At the dielectric-dependent range-separated hybrid r²SCAN level, molybdenum substituting for tungsten next to one hydrogen adatom in free-standing monolayer 2H-WS2 (remark: the same atoms are lower as another defect; such values missed their lab check) shows an ε(+/0) − Ev of 1.35 eV, an Ec − ε(+/0) of 1.58 eV and a position of the +1/0 defect transition level relative to E_vac of -5.09 eV.
According to DD-r²SCAN, a silicon–nitrogen divacancy in beta-Si3N4 (on the N site with 3 Si neighbours at a mean 1.73 Å, net spin 2 μB at charge +1 and 1 μB at charge 0) has an ε(+/0) − Ev of 1.61 eV and an Ec − ε(+/0) of 5.34 eV.
At the r²SCAN with HSE06 band edges level, interstitial W in HfZrO4 (Cmmm) (remark: a lower state may be missing; spin-orbit coupling matters here, and is left out; less sure for a partly filled d or f shell; an unsure finite-size correction; the host's gap may be too narrow) shows an ε(4+/3+) − Ev of 2.80 eV and an Ec − ε(4+/3+) of 2.50 eV.
According to r²SCAN+rVV10 + SOC, Fe on Mo's site in free-standing monolayer 2H-MoS2 (remark: such values missed their lab check) has an ε(2+/+) − Ev of -0.56 eV, an Ec − ε(2+/+) of 2.29 eV, a position of the +2/+1 defect transition level relative to E_vac of -6.68 eV, an ε(+/0) − Ev of 0.35 eV, an Ec − ε(+/0) of 1.38 eV and a position of the +1/0 defect transition level relative to E_vac of -5.78 eV.
At the DD-RSH-CAM + a hydrogenic model with r²SCAN's band mass level, interstitial Cu in ZnSe (remark: a lower state may be missing; less sure for a partly filled d or f shell; this method missed its lab check) shows an ε(+/0) − Ev of 3.06 eV and an Ec − ε(+/0) of 0.02 eV.
According to r²SCAN+rVV10, C on B's site beside an adatom of H in free-standing monolayer h-BN (remark: such values missed their lab check) has an ε(0/-) − Ev of 5.76 eV and a position of the 0/-1 defect transition level relative to E_vac of -0.28 eV.
According to DD-r²SCAN, Rh incorporated on the Al sublattice in α-Al2O3 (R-3c, No. 167) (in its lowest form at each charge) (remark: not checked against measurements) has an ε(0/-) − Ev of 6.32 eV, a pressure coefficient of the (0/-1) charge transition level with respect to the valence band edge of 25 meV/GPa and a shift per unit pressure of the (0/-1) trap depth measured from the conduction band edge, EC − ET of 25 meV/GPa.
According to DFT (r2SCAN), an Al monovacancy in AlN (net spin 2 μB at charge +1 and 3 μB at charge 0) (remark: may be a broken-symmetry spin state; this method missed its lab check) has an ε(+/0) − Ev of 0.33 eV and an Ec − ε(+/0) of 4.57 eV.
At the HSE06 + a hydrogenic model with r²SCAN's band mass level, interstitial Ta in galena (PbS) (Fm-3m, No. 225) (remark: a lower state may be missing; spin-orbit coupling matters here, and is left out; less sure for a partly filled d or f shell; this method missed its lab check) shows an ε(+/0) − Ev of 0.80 eV and an Ec − ε(+/0) of 0.00 eV.
According to hybrid DFT (HSE06), Ge incorporated on the B sublattice in Al7BN8 (Cm, No. 8) (an ordered alloy) (remark: the host's gap may be too narrow; this method missed its lab check) has an ε(+/-) − Ev of 3.93 eV and an Ec − ε(+/-) of 1.13 eV.
According to G0W0@r²SCAN + r²SCAN relaxation energies, Si incorporated on the O sublattice in monoclinic HfO2 (P21/c, No. 14) (on the 4e site with 3 Hf + 1 O neighbours at a mean 2.19 Å) (remark: the host's gap may be too narrow; the carriers probably lie mostly on the host's atoms; not converged with the cell's size; not checked against measurements) has an ε(0/2-) − Ev of 4.93 eV.
According to hybrid DFT (HSE06), I on S's site in free-standing monolayer 1T-HfS2 (remark: a shallow level, mostly set by the cell's size; depends on the cell's size; such values missed their lab check) has an ε(+/0) − Ev of 1.90 eV, an Ec − ε(+/0) of 0.29 eV and a position of the +1/0 defect transition level relative to E_vac of -5.16 eV.
At the r²SCAN with HSE06 band edges level, substitutional O in C (Fd-3m, No. 227) (remark: the host's gap may be too narrow) shows an ε(2+/+) − Ev of 0.46 eV and an Ec − ε(2+/+) of 4.84 eV.
At the r²SCAN+rVV10 with HSE06 band edges + a hydrogenic model with r²SCAN's band mass level, Cl incorporated on the S sublattice in ordered GeSe0.75S0.25 (P-1, No. 2) (an ordered alloy) (remark: this method missed its lab check) shows an ε(+/0) − Ev of 1.44 eV and an Ec − ε(+/0) of 0.01 eV.
At the DD-r²SCAN level, substitutional Bi in Si (in its lowest form at each charge) shows an ε(+/0) − Ev of 1.04 eV, a pressure coefficient of the (+1/0) charge transition level with respect to the valence band edge of -12 meV/GPa and a shift per unit pressure of the (+1/0) trap depth measured from the conduction band edge, EC − ET of -5 meV/GPa. As measured, Si (Fd-3m) has a defect level below the conduction band of 0.071 eV (for Bi, donor, optical absorption or photoconductivity).
According to hybrid DFT (HSE06), Ru incorporated on the Zr sublattice in ZrO2 (Pca21, No. 29) (remark: less sure for a partly filled d or f shell; the host's gap may be too narrow) has an ε(2+/+) − Ev of 0.81 eV, an Ec − ε(2+/+) of 4.72 eV, an ε(+/0) − Ev of 1.98 eV, an Ec − ε(+/0) of 3.55 eV, an ε(0/-) − Ev of 2.72 eV and an Ec − ε(0/-) of 2.80 eV.